[PET-OMat-S (machine-learned potential)] RuPtGeSi (P21): lowest optical phonon frequency at Γ (imaginary shown as negative) = 57.18 1/cm
[r²SCAN] 1T-Sc2CCl2 (P-3m1, No. 164), 2D sheet, 1-layer: ionisation energy = 6.1 eV
[r²SCAN] cubic Bi1 In1 (F-43m, No. 216), Hg_In defect, 1-in-16 replacement: unit cell dimension a = 6.752 angstrom, mean dopant-site bond length (CN = 4) = 2.891 angstrom, volumetric strain based on volume per atom = -0.253 %
[LDA] CuPt-type In0.5Ga0.5As: E_f = -0.2 eV/atom
[PBE+D3] Ca2Au2Pb (P4/mbm), (100) surface, 3.9 Å film (remark: doubtful: it includes the strain energy of another functional's geometry): surface energy γ = 1.1 J/m2
[LDA] 4H-SiC (10-10), 5.3 Å layer with hydrogen surface passivation: theoretical band gap E_g = 3.1 eV; vs experiment: bulk SiC (4H, P63mc): band gap 3.26 eV (below 5 K)
[AM05] monoclinic Mg4 Na4 P1 Sb3 (Cm, No. 8) (remark: doubtful: it includes the strain energy of another functional's geometry): mixing energy relative to NaMgP and NaMgSb in the P63mc structure = 19.62 meV per atom
[GGA-PBE] orthorhombic ordered TaAs0.5P0.5 (010) (Imm2, No. 44), 8.6 Å slab: density of states within about 0.2 eV of the Fermi energy = 0.661 states/eV per atom